{"compound": "clean 2×1-reconstructed Si(001) surface", "system": "band of the symmetric Si-H stretch of SiH2 bonded to Cl and Ge (one mode per cell) at the reacting site after the step SiH3Cl(g) → SiH2Cl* + H* (at neighbouring atoms of two dimers in one row (bare Si and bare Ge)), lateral cell size 2.4 nm²", "method": "rev-vdW-DF2", "remark": "the product may have lower forms", "mean length of the stretching bonds [Å]": 1.494}
{"compound": "hydroxylated alpha-Al2O3 (0001) carrying 15.3 × 10¹⁴ bridging OH/cm²", "system": "band of the O-H stretch of hydrogen-bonded OH bonded to two Al (the lower in wavenumber of 2 such; one mode per cell) at the reacting site after the step O-H* + O-HfCl3* → (O)2HfCl2* + HCl (earlier: HfCl4 binds at O-H and loses Cl as HCl), lateral cell size 1.4 nm²", "method": "rev-vdW-DF2", "remark": "the product may have lower forms", "mean length of the stretching bonds [Å]": 0.981}
{"compound": "β-Si3N4(0001) with 6.0 NH2 and 6.0 NH per nm²", "system": "band of the antisymmetric N-H stretch of hydrogen-bonded NH2 bonded to Hf and Si (one mode per cell) at the reacting site before the step N-H* + N-HfCl3* → (N)2HfCl2* + HCl (earlier: HfCl4 binds at N-H and loses Cl as HCl), 1.5 nm² cell", "method": "rev-vdW-DF2", "mean length of the stretching bonds [Å]": 1.029}
{"compound": "OH-terminated monoclinic HfO2(001) (7.6 bridging OH nm⁻²)", "system": "band of the O-H stretch of hydrogen-bonded OH bonded to two Hf (the higher in wavenumber of 2 such; one mode per cell) at the reacting site before the step O-H* + O-HfCl3* → (O)2HfCl2* + HCl (earlier: HfCl4 binds at O-H and loses Cl as HCl; one surface proton had also moved), lateral cell size 1.1 nm²", "method": "r2SCAN+rVV10", "mean length of the stretching bonds [Å]": 0.975, "Cartesian force constant between the bond's two atoms (along the bond) [eV/Å²]": 43.1, "hydrogen-bond length from H to O [Å]": 2.10}